formula	space group	case	method	remark	result
In$_{6}$GaN$_{7}$	#146	-1.2% uniaxial strain along [1-100]	HSE06 hybrid DFT	-	calculated smallest direct gap 0.717 eV
C$_{13}$H$_{9}$NSe	#19	at 4 GPa	HSE06+D3(BJ)	doubtful: the cell isn't fully relaxed	calculated smallest direct gap 2.954 eV
VTe	#63	+1.2% uniaxial strain along [100]	GGA-PBEsol	-	total energy per atom referenced to zero strain 0.994 meV per atom; tension-positive uniaxial stress 1.305 GPa
PbGe$_{2}$F$_{6}$	#12	-	GLLB-SC	-	calculated band-gap energy 5.56 eV
TiNiSi$_{4}$	#22	on the lattice of TiNiGe4	HSEsol+SOC	-	electronic DOS in a window of about ±0.2 eV centered on the Fermi energy 0.378 states/eV per atom
ScP	#187	-3% uniaxial strain along [11-20]	mTASK	-	electronic DOS in a window of about ±0.2 eV centered on the Fermi energy 0.030 states/eV per atom
Co$_{2}$AlSi$_{2}$	#164	-	r2SCAN meta-GGA	-	V/N 12.0 Å³/atom
VPt$_{4}$Si$_{5}$	#156	-	MACE-MPA-0 (machine-learned potential)	-	V/N 16.1 Å³/atom
Sn$_{2}$GePb	#187	+1.6% biaxial strain in the (10-10) plane, other dimensions held	HSE06 hybrid DFT	-	calculated band-gap energy 0.00 eV
ZrCu$_{4}$Al$_{8}$	#139	-	PBEsol+SOC	-	electronic DOS in a window of about ±0.4 eV centered on the Fermi energy 0.346 states/eV per atom
ordered SnS$_{0.5}$Se$_{1.5}$	#8	Cm order with 46% unlike pairs	HSE06+D3(BJ)	-	calculated band-gap energy 2.41 eV
ordered MgS$_{0.5}$Se$_{0.5}$	#59	-	GGA-PBEsol	-	formation energy per atom -1.37 eV per atom
ZrP$_{2}$O$_{6}$Cl$_{2}$	#164	-	rev-vdW-DF2	-	V/N 16.1 Å³/atom
BaAgPTe$_{4}$	#82	-	DFT-LDA	-	calculated smallest direct gap 0.842 eV
Nb4GaC2As	P-6m2	-	GGA-PBEsol	-	V/N 14.1 Å³/atom
FeCoB$_{2}$	#11	P21/m order with 40% unlike pairs	RPA@PBEsol	doubtful: it includes the strain energy of another functional's geometry	energy relative to the Amm2 ordering 21.62 meV per atom